First-principles data

clean TiN(100), reaction [C5H7O2]* + Ru(EtCp)(NC4H4) → EtCp* + [C5H7O2]Ru(NC4H4)* (Ru(EtCp)(NC4H4) = (ethylcyclopentadienyl)(pyrrolyl)ruthenium) at a full inhibitor layer of acetylacetone (enol) (bound by Hacac → C5H7O2* + ½ H2; 3.4 per nm²), 1.78 nm² surface unit cell, gas-phase pressure of 10 Pa
functional: transition-state theory on optB88-vdW//r2SCAN+rVV10
remark: not checked against measurements; from a constrained structure, not a true saddle; its electronic state is in doubt; the final products' energy is unknown; with estimated vibrations
base-10 logarithm of the per-site net rate in s⁻¹ at 150 °C, assuming no competing reactions: -73.1
base-10 logarithm of the per-site net rate in s⁻¹ at 250 °C, assuming no competing reactions: -59.4
base-10 logarithm of the per-site net rate in s⁻¹ at 350 °C, assuming no competing reactions: -50.0

a-HfO2 with a surface OH coverage of 6.7 per nm², reaction O-[C3H9Si]* + Hf(NO3)4 → O-Hf(NO3)3* + [C3H9Si]NO3 at a full inhibitor layer of (dimethylamino)trimethylsilane (bound by SiMe3(NMe2) + H* → SiC3H9* + C2H7N; 2.5 per nm²), less one molecule per cell,, 1.19 nm² surface unit cell, gas-phase pressure of 10 Pa
functional: transition-state theory on optB88-vdW//r2SCAN+rVV10
remark: not checked against measurements; one patch of a glass that a learned potential made; with estimated vibrations
base-10 logarithm of the per-site net rate in s⁻¹ at 150 °C, assuming no competing reactions: -9.8
base-10 logarithm of the per-site net rate in s⁻¹ at 250 °C, assuming no competing reactions: -5.4
base-10 logarithm of the per-site net rate in s⁻¹ at 350 °C, assuming no competing reactions: -3.3

dried amorphous SiO2, with strained, exposed Si and 1.4 free OH per nm², reaction [C2H6N]* + Ru(tmm)(CO)3 → [C2H6N]Ru(tmm)(CO)2* + CO (Ru(tmm)(CO)3 = tricarbonyl(trimethylenemethane)ruthenium) at a full inhibitor layer of (dimethylamino)trimethylsilane (bound by SiMe3(NMe2) → SiC3H9* + C2H6N*; 0.7 per nm²), 1.45 nm² cell, gas at 10 Pa
functional: transition-state theory on rev-vdW-DF2//r2SCAN+rVV10
remark: not checked against measurements; an unconfirmed saddle; one patch of a glass that a learned potential made; the slab has a lower form; with estimated vibrations
base-10 logarithm of the per-site net rate in s⁻¹ at 150 °C, assuming no competing reactions: -19.9
base-10 logarithm of the per-site net rate in s⁻¹ at 250 °C, assuming no competing reactions: -16.3
base-10 logarithm of the per-site net rate in s⁻¹ at 350 °C, assuming no competing reactions: -13.9

bare Ru(0001), reaction Hf(NMe2)4 → Hf(NMe2)3* + NMe2* (Hf(NMe2)4 = tetrakis(dimethylamido)hafnium) at a full inhibitor layer of benzenethiol (bound by PhSH → C6H5S* + ½ H2; 1.9 per nm²), 1.57 nm² cell, gas at 10 Pa
functional: transition-state theory on rev-vdW-DF2//r2SCAN+rVV10
remark: not checked against measurements; an unconfirmed saddle; the inhibitors move aside, over an unknown barrier; the product can fall back, so it assumes a further step that takes 1 s; with estimated vibrations
base-10 logarithm of the per-site net rate in s⁻¹ at 150 °C, assuming no competing reactions: -20.8
base-10 logarithm of the per-site net rate in s⁻¹ at 250 °C, assuming no competing reactions: -20.4
base-10 logarithm of the per-site net rate in s⁻¹ at 350 °C, assuming no competing reactions: -20.3